First-principles data

1. trigonal MgZn3S2Se2(11-20) surface (P3m1, no. 156), 4.0 Å thick: PBEsol+D3(BJ) (remark: doubtful: it includes the strain energy of another functional's geometry) γ_surf 0.62 J/m^2
2. HfZr2N3 (I4/mmm), (110) surface, 9.1 Å film: DFT-PBEsol γ_surf 1.68 J/m^2
3. AuCu3O2 (R-3m), (0001) surface, 11.6 Å film: WC (remark: doubtful: it includes the strain energy of another functional's geometry) γ_surf 0.68 J/m^2
4. Heusler TiFe2Sn (Fm-3m), (110) surface, 4.2 Å film: DFT-PBE (remark: doubtful: it includes the strain energy of another functional's geometry) γ_surf 1.72 J/m^2
5. cubic GeNiSi(110) surface (F-43m, no. 216), 5.9 Å thick: DFT (LDA) (remark: doubtful: it includes the strain energy of another functional's geometry) γ_surf 1.35 J/m^2
6. h-magnesium oxide(10-10) surface (P6_3/mmc, no. 194), 9.1 Å thick: DFT (LDA) (remark: doubtful: it includes the strain energy of another functional's geometry) γ_surf 1.34 J/m^2; vs experimental value: MgO (Fm-3m): surface energy 1.2 J/m² (single crystal, solid-vapour)
7. rhombohedral dimolybdenum nitride(10-11) surface (R-3m, no. 166), 9.8 Å thick: MACE-MPA-0 (machine-learned potential) γ_surf 1.74 J/m^2
8. zinc-blende InP (F-43m), (110) surface, 10.4 Å film: DFT-PBEsol γ_surf 0.71 J/m^2; vs experimental value: surface energy 0.86 J/m² ((110) face, fracture surface energy)